Calculated properties

pristine Mo(110), band of the C-C stretch of CH bonded to two C and Ru (mixed with the bend of CH bonded to two C and Ru; the higher in wavenumber of 2 such; 2 modes per cell) at the reacting site after the step RuCp2 → Ru(C5H5)* + C5H5*, 1.1 nm² cell
functional: PBEsol
remark: the product may have lower forms
average interatomic distance in the bonds that stretch: 1.427 Å

hexagonal titanium silicon carbide (Ti$_{3}$SiC$_{2}$) (No. 194), Cd diffusing by the vacancy mechanism, on Si's site, paired with a vacancy of Si
functional: PBEsol on r2SCAN geometries
remark: not checked against measurements
vacancy–solute binding energy, positive for attraction: -0.01 eV

stibnite Sb2S3 (Pnma), Bi on Sb's site, on the 4c site with 6 S neighbours at a mean 2.84 Å
functional: r2SCAN+rVV10
nearest-neighbour Bi–S distance, charge state +2: 2.66 Å
Bi displacement from the ideal lattice site, charge state +2: 0.51 Å
nearest-neighbour Bi–S distance, charge state -2: 2.66 Å
Bi displacement from the ideal lattice site, charge state -2: 0.24 Å

reaction AlH3(N(CH3)3)* → AlH3* + N(CH3)3* on Al-terminated RuAl(100) precovered with 22.3 Ru per nm², 1.07 nm² cell
functional: harmonic transition-state theory on RPBE//rev-vdW-DF2
remark: the layer has a lower arrangement that the search missed; the program warned about an electronic state; the layer is metastable; may be too fast, as any rise to the separated fragments isn't counted
log10 of the probability of reaction per surface impingement from the gas at 300 °C: 0.0

the reactant complex of the gas-phase ligand exchange TiHI3 + AlH3 → TiH2I2 + AlH2I, singlet
functional: ωB97X-D3(BJ)
distance between the Al and I atoms that become bonded in the reaction: 4.09 Å
Mayer bond order of the new Al–I bond made by the reaction: 0.00

loss of one I atom from adsorbed AlI$_{3}$ to the surface, forming AlI$_{2}$* and I*, on Al-terminated NiAl(100)
functional: rev-vdW-DF2
remark: this method puts whole depositions too far uphill; an adsorbate has partly split
reaction energy at infinite separation of the adsorbed species: -0.30 eV

breakdown of Zn(C$_{2}$H$_{5}$)$_{2}$* into Zn(C$_{2}$H$_{5}$)* and C$_{2}$H$_{5}$* on an Ru(0001) surface carrying a preadsorbed O layer of 9.8 atoms per nm², 1.02 nm² cell
functional: rev-vdW-DF2
remark: this method missed its lab check on clean surfaces' barriers; the clean surface's value is doubtful; it binds differently on the clean surface
change in transition-state energy from the clean surface, with both energies relative to the gas: 0.05 eV

inward migration of atomic sulfur at the (111) surface of palladium, 1.7 S atoms/nm², from its most stable site up to 2.15 Å deep to that 2.15 to 4.3 Å deep
functional: rev-vdW-DF2 + harmonic transition-state theory
remark: not checked against measurements; a host atom moved far off its site; the saddle leads to a state with a displaced host atom
log₁₀(k/s⁻¹) at 200 °C: -4.6
log₁₀(k/s⁻¹) at 300 °C: -1.5
log₁₀(k/s⁻¹) at 400 °C: 0.6

SiH$_{2}$Cl$_{2}$* on CsCl-structured RuSi(110), Ru/Si-terminated, precovered with 7.2 Cl nm⁻², 0.97 nm² cell
functional: optB88-vdW//rev-vdW-DF2
remark: the same calculation in rev-vdW-DF2 missed its lab check on clean surfaces; the layer rearranges into a higher form than its reference, and a lower one may exist
E$_{ad}$ (negative = bound): -0.46 eV

initially bare Cu(111), then modified (added Br: 18.2 per nm²), recoil ejection of Br from the surface, kick along the outward normal to the Br atom, which has 2 Br-Cu bonds to the surface and is outermost, 0.66 nm² cell at 0 K
functional: r²SCAN
mean Br–Cu anchoring bond length, pre-kick: 2.37 Å
pre-kick Bader charge of the kicked Br: -0.42 e
mean Bader charge on the bonded Cu neighbors before the kick: 0.63 e

amorphous SiO$_{2}$ terminated with free OH groups at 1.4 per nm², etch step (*O)SiF3 + HF(g) + HF(g) → *OH + HF(g) + SiF4(g) (HF breaking the last Si-O back bond, with a second HF as the proton's relay; once the site has reacted with 2 HF), at the Si that starts bonded to F at 1.56, F at 1.57, F at 1.58 and O at 1.59 Å, whose 1.59 Å bond breaks, 1.45 nm² cell
functional: transition-state theory on HSE06-D3(BJ)//r2SCAN+rVV10 with a ωB97M-V cluster correction
remark: r2SCAN+rVV10 missed its lab check on barriers; a lower path may exist; one patch of a glass that a learned potential made; one site of one small amorphous model; the barrier may be largely the molecule's release from another site; the surface is metastable, as it has a lower form
decadic logarithm of the barrier-crossing rate constant in s⁻¹ from the adsorbed state at 25 °C: -12.4
decadic logarithm of the barrier-crossing rate constant in s⁻¹ from the adsorbed state at 250 °C: -1.8
decadic logarithm of the barrier-crossing rate constant in s⁻¹ from the adsorbed state at 600 °C: 3.8

rutile germania (No. 136), Cd atom occupying a Ge lattice site, in its lowest form at each charge
functional: DD-r2SCAN
remark: the supercell may bias an open shell's anisotropy; not checked against measurements
P$_{min}$ (q = 0), lowest principal value of the elastic dipole tensor P$_{ij}$ (P > 0 for expansion): 13.3 eV
second-largest principal component of the elastic dipole tensor for charge state 0 (positive if the defect expands the lattice): 16.9 eV
largest eigenvalue of the defect force-dipole tensor at charge 0 (positive when the defect expands the lattice): 23.4 eV

the gas-phase protolysis Sn(CH3O)2(CH3)2 + CH3OH → Sn(CH3O)3(CH3) + CH4
functional: CCSD(T)//ωB97X-D3(BJ)
enthalpy of reaction at 298 K: -45.3 kJ/mol

alpha-aluminum oxide (No. 167), Tc atom occupying an Al lattice site, charge +3, spin 1/2, about C1 symmetry, nucleus: O with 1 Tc at 1.85 Å and 3 Al at 1.93 to 2.13 Å, 1.85 Å from the atom with the most spin
functional: DD-PBE0 on HSE06 geometries
remark: the sign means little, as η is near 1
eQV_zz/h at the ¹⁷O nucleus: 3.51 MHz

reaction Rh(CH2CHCH2)(CO)2* + H* → Rh(CO)2* + CH3CHCH2* on Si-terminated MnP-type RhSi(011) (axes b < a < c) precovered with 12.6 H per nm², 1.58 nm² cell
functional: optB88-vdW//rev-vdW-DF2
remark: the same calculation in rev-vdW-DF2 missed its lab check on clean surfaces' barriers; the layer rearranges into a higher form than its reference, and a lower one may exist; the barrier may be too low, as DFT didn't follow the whole path; DFT didn't follow the whole path
E$_{a}$ relative to separately adsorbed reactants: 1.06 eV

an extra Ni atom in amorphous La2Si2O7, charge 0, mean over cells' lowest sites
functional: r2SCAN+rVV10 on r2SCAN geometries
remark: not checked against measurements; a learned potential made the glass
solution energy relative to bulk Ni: 1.56 eV
solution energy relative to a free Ni atom: -3.28 eV